| formula | case | method | remark | result |
|---|---|---|---|---|
| amorphous HfO$_{2}$ with 6.7 OH/nm² | reaction O-H* + HfCp(OMe)3 → O-Hf(C5H5)(OMe)2* + MeOH (HfCp(OMe)3 = (cyclopentadienyl)trimethoxohafnium) at a full inhibitor layer of butanethiol (bound by BuSH + OH* → C4H9S* + H2O; 3.3 per nm²), 1.19 nm² periodic slab, gas held at 10 Pa | transition-state theory on r2SCAN+rVV10 | not checked against measurements; a surface atom is drawn up, over an unknown barrier; an unconfirmed saddle; one patch of a glass that a learned potential made; with estimated vibrations | log10 of the pre-exponential factor for the reaction from the adsorbed state in s⁻¹ at 250 °C 7.3; common logarithm of the forward reaction rate coefficient (per second, from the adsorbed state) at 250 °C -1.7 |
| bare (111) face of copper | reaction Ru(EtCp)2 → Ru(EtCp)* + EtCp* (Ru(EtCp)2 = bis(ethylcyclopentadienyl)ruthenium) at a full inhibitor layer of octylphosphonic acid (bound by OctPO3H2 → PC8H18O3* + ½ H2; 5.4 per nm²), 1.48 nm² periodic slab, gas held at 10 Pa | transition-state theory on optB88-vdW//r2SCAN+rVV10 | not checked against measurements; a surface atom is drawn up, over an unknown barrier; from a constrained structure, not a true saddle; the final products' energy is unknown; the inhibitors move aside, over an unknown barrier; with estimated vibrations | common logarithm of the net per-site reaction rate in s⁻¹ at 150 °C, competition from other reactions ignored -98.5; common logarithm of the net per-site reaction rate in s⁻¹ at 250 °C, competition from other reactions ignored -79.8; common logarithm of the net per-site reaction rate in s⁻¹ at 350 °C, competition from other reactions ignored -67.0 |
| a-Si$_{3}$N$_{4}$ surface bearing 4.3 NH$_{2}$ groups and 4.3 NH groups per nm² | tetrakis(dimethylamido)hafnium adsorbed on a full inhibitor layer of benzoic acid (bound by PhCOOH + NH2* → C7H5O2* + NH3; 4.3 per nm²), less one molecule per cell,, slab cell with a surface area of 1.16 nm² | HSE06-D3(BJ)//r2SCAN+rVV10 | not checked against measurements; one patch of a glass that a learned potential made; the slab has a lower form | molecular adsorption energy (negative if bound) -0.83 eV |
| pristine (100) surface of TiN | reaction Mo(cht)(CO)3 → C10H7MoO3* + H* (by C-H scission, on the surface's metal atoms; Mo(cht)(CO)3 = tricarbonyl(cycloheptatriene)molybdenum) at a full inhibitor layer of ethanol (bound by EtOH → C2H5O* + ½ H2; 6.7 per nm²), less one molecule per cell,, 1.78 nm² periodic slab, gas held at 10 Pa | transition-state theory on r2SCAN+rVV10 | not checked against measurements; with estimated vibrations | log10 of the pre-exponential factor for the reaction from the adsorbed state in s⁻¹ at 250 °C 10.8; common logarithm of the forward reaction rate coefficient (per second, from the adsorbed state) at 250 °C -11.3 |
| methylated a-SiO$_{2}$ representing SiOCH, with surface densities of 2.8 nm⁻² for Si-CH$_{3}$ and 1.4 nm⁻² for OH | (1,3-cyclohexadiene)(methylcyclopentadienyl)iridium adsorbed, 1.45 nm² periodic slab, gas held at 10 Pa | transition-state theory on optB88-vdW//r2SCAN+rVV10 | not checked against measurements; one patch of a glass that a learned potential made; the slab may have a lower form | log10 of the equilibrium fractional coverage by the intact molecule at 250 °C, ignoring reactions -5.5 |
| bare (110) face of tungsten | reaction Mo(NMe2)4 → C8H23MoN4* + H* (by C-H scission; Mo(NMe2)4 = tetrakis(dimethylamido)molybdenum) at a full inhibitor layer of aniline (bound by aniline → C6H6N* + ½ H2; 2.7 per nm²), less one molecule per cell,, 1.48 nm² periodic slab, gas held at 10 Pa | transition-state theory on r2SCAN+rVV10 | not checked against measurements; an unconfirmed saddle; assumes that the H is carried off; its electronic state is in doubt; with estimated vibrations | common logarithm of the net per-site reaction rate in s⁻¹ at 150 °C, competition from other reactions ignored -1.5; common logarithm of the net per-site reaction rate in s⁻¹ at 250 °C, competition from other reactions ignored -2.4; common logarithm of the net per-site reaction rate in s⁻¹ at 350 °C, competition from other reactions ignored -3.0 |
| dimerized Si(100)-(2×1) surface saturated with one Cl atom per dimer atom | reaction Hf(MeCp)2Me(OMe) → HfC13H17O(Cl)* + CH3* (in which the surface's Si-Cl bond parts, with what it took from the surface in brackets; Hf(MeCp)2Me(OMe) = methoxo(methyl)bis(methylcyclopentadienyl)hafnium), slab cell with a surface area of 1.18 nm² | optB88-vdW//r2SCAN+rVV10 | not checked against measurements; a product has no bond to the surface, and might desorb | reaction energy with the products still adsorbed, referenced to the separated reactants -1.97 eV |
| bare (0001) face of ruthenium | reaction Ru(EtCp)2 → C14H17Ru* + H* (by C-H scission; Ru(EtCp)2 = bis(ethylcyclopentadienyl)ruthenium) at a full inhibitor layer of butyltrihydroxysilane (bound by Si(nBu)(OH)3 → SiC4H11O3* + ½ H2; 5.1 per nm²), 1.57 nm² periodic slab, gas held at 10 Pa | transition-state theory on rev-vdW-DF2//r2SCAN+rVV10 | not checked against measurements; from a constrained structure, not a true saddle; with estimated vibrations | Arrhenius activation energy referenced to the adsorbed state at 250 °C 4.93 eV; common logarithm of the forward reaction rate coefficient (per second, from the adsorbed state) at 250 °C -34.7; decadic logarithm of the reaction probability per incident molecule at 250 °C -48.3 |
| bare cubic TaN(100), distorted | reaction MoO2(acac)2 → C10H13MoO6* + H* (by C-H scission, on the surface's metal atoms; MoO2(acac)2 = bis(acetylacetonato)dioxomolybdenum), 1.54 nm² cell, gas at 10 Pa | transition-state theory on optB88-vdW//r2SCAN+rVV10 | r2SCAN+rVV10 missed its lab check on sticking probabilities; crowded by its periodic images; its electronic state is in doubt; other bonds change too; the ideal slab's distortion is peculiar to this cell | lg(k$_{rev}$/s⁻¹), T = 250 °C 9.3 |
| Si$_{0.5}$Ge$_{0.5}$(100) whose mixed Si-Ge dimers bear OH on Si and H on Ge, on alternating sides of the row | reaction O-H* + MoCl5 → O-MoCl4* + HCl, slab cell with a surface area of 1.22 nm² | optB88-vdW//r2SCAN+rVV10 | not checked against measurements; one random arrangement of the alloy | reaction energy with the products still adsorbed, referenced to the separated reactants -1.33 eV; overall reaction energy, separated reactants to separated products -0.95 eV; desorption energy E$_{des}$ of the gas-phase product 0.37 eV |